First-principles data

crystal, method, interface energy [J/m²]
NiAs2 on ZnO(000-1), r2SCAN, 1.49